formula; space group; functional; largest lasting moment of a d shell in the paramagnet [μB]; largest instantaneous moment of a d shell [μB]
tantalum vanadium oxide Ta2VO6; #12; PBEsol+DMFT; 2.954; 3.018